Simulation summary

DFT-r2SCAN predicts that V5Rh4Pd (#123) has an ω_p of 5.10 eV, a Fermi-surface rms average of v_F of 3.91 ×10⁵ m/s, an electrical resistivity times electron MFP of 8.01 ×10⁻¹⁶ Ω m², a smallest principal plasma frequency of 4.40 eV, a ħω_p (max) of 5.42 eV and a best-axis ρλ of 6.87 ×10⁻¹⁶ Ω m².
DFT-r2SCAN predicts that LaFe2C2 (#70) has an ω_p of 2.80 eV, a Fermi-surface rms average of v_F of 2.99 ×10⁵ m/s, an electrical resistivity times electron MFP of 19.8 ×10⁻¹⁶ Ω m², a smallest principal plasma frequency of 1.83 eV, a ħω_p (max) of 3.56 eV and a best-axis ρλ of 13.3 ×10⁻¹⁶ Ω m².
r2SCAN+rVV10 gives Rb3PbPu3Se8 (#166) an ω_p of 0.23 eV, a Fermi-surface rms average of v_F of 0.33 ×10⁵ m/s, an electrical resistivity times electron MFP of 398 ×10⁻¹⁶ Ω m², a smallest principal plasma frequency of 0.04 eV, a ħω_p (max) of 0.28 eV and a best-axis ρλ of 269 ×10⁻¹⁶ Ω m².
DFT-r2SCAN predicts that ZrRuRhPt (#47) has an ω_p of 5.85 eV, a Fermi-surface rms average of v_F of 4.77 ×10⁵ m/s, an electrical resistivity times electron MFP of 7.61 ×10⁻¹⁶ Ω m², a smallest principal plasma frequency of 5.54 eV, a ħω_p (max) of 6.22 eV and a best-axis ρλ of 7.18 ×10⁻¹⁶ Ω m².
DFT-r2SCAN gives Nb12InSn3 (#47) an ω_p of 3.20 eV, a Fermi-surface rms average of v_F of 2.24 ×10⁵ m/s, an electrical resistivity times electron MFP of 11.9 ×10⁻¹⁶ Ω m², a smallest principal plasma frequency of 3.16 eV, a ħω_p (max) of 3.27 eV and a best-axis ρλ of 11.7 ×10⁻¹⁶ Ω m².
DFT-r2SCAN gives Y3ZnGa3Sn2 (P-62m) an ω_p of 3.09 eV, a Fermi-surface rms average of v_F of 4.77 ×10⁵ m/s, an electrical resistivity times electron MFP of 26.8 ×10⁻¹⁶ Ω m², a smallest principal plasma frequency of 2.96 eV, a ħω_p (max) of 3.15 eV and a best-axis ρλ of 26.3 ×10⁻¹⁶ Ω m².
DFT-r2SCAN gives Au3Sn2Sb (#15) an ω_p of 4.37 eV, a Fermi-surface rms average of v_F of 7.11 ×10⁵ m/s, an electrical resistivity times electron MFP of 19.4 ×10⁻¹⁶ Ω m², a smallest principal plasma frequency of 3.61 eV, a ħω_p (max) of 4.94 eV and a best-axis ρλ of 16.0 ×10⁻¹⁶ Ω m².
DFT-r2SCAN predicts that ErMo6S8 (R-3) has an ω_p of 1.50 eV, a Fermi-surface rms average of v_F of 2.08 ×10⁵ m/s, an electrical resistivity times electron MFP of 46.9 ×10⁻¹⁶ Ω m², a smallest principal plasma frequency of 1.03 eV, a ħω_p (max) of 2.14 eV and a best-axis ρλ of 22.7 ×10⁻¹⁶ Ω m².
DFT-r2SCAN predicts that Au2Sn (#62) has an ω_p of 6.16 eV, a Fermi-surface rms average of v_F of 9.17 ×10⁵ m/s, an electrical resistivity times electron MFP of 12.7 ×10⁻¹⁶ Ω m², a smallest principal plasma frequency of 6.01 eV, a ħω_p (max) of 6.29 eV and a best-axis ρλ of 12.4 ×10⁻¹⁶ Ω m².
DFT-r2SCAN predicts that Ca6PdGe2 (#189) has an ω_p of 1.48 eV, a Fermi-surface rms average of v_F of 1.58 ×10⁵ m/s, an electrical resistivity times electron MFP of 39.7 ×10⁻¹⁶ Ω m², a smallest principal plasma frequency of 1.18 eV, a ħω_p (max) of 1.95 eV and a best-axis ρλ of 26.7 ×10⁻¹⁶ Ω m².
DFT-r2SCAN predicts that La2Ni5Ga4 (#69) has an ω_p of 3.19 eV, a Fermi-surface rms average of v_F of 3.23 ×10⁵ m/s, an electrical resistivity times electron MFP of 16.7 ×10⁻¹⁶ Ω m², a smallest principal plasma frequency of 2.75 eV, a ħω_p (max) of 3.61 eV and a best-axis ρλ of 14.2 ×10⁻¹⁶ Ω m².
r2SCAN+rVV10 predicts that SrCuTe2Se4 (#121) has an ω_p of 3.63 eV, a Fermi-surface rms average of v_F of 5.47 ×10⁵ m/s, an electrical resistivity times electron MFP of 22.0 ×10⁻¹⁶ Ω m², a smallest principal plasma frequency of 2.26 eV, a ħω_p (max) of 4.15 eV and a best-axis ρλ of 17.2 ×10⁻¹⁶ Ω m².